Calculated properties

According to LAK on r2SCAN geometries, an O atom (neighbours Ga at 1.81 Å (which has 4 O), Zn at 1.92 Å (4 O), Zn at 2.04 Å (5 O); 2.57 Å from the defect) at interstitial H (charge 0; as H on metal; nearest metals Zn at 1.7 Å, In at 2.2 Å, Ga at 2.7 Å, Ga at 3.1 Å and Ga at 3.2 Å) in amorphous-phase InGaZnO₄ (remark: a learned potential made the glass; the structure isn't a minimum in HSE06; this form is never the stable one in HSE06) has a s-like net spin within the atom's PAW radius of 0.003 electrons and a p contribution to the atom's net spin in its projector augmented-wave (PAW) sphere of 0.124 electrons.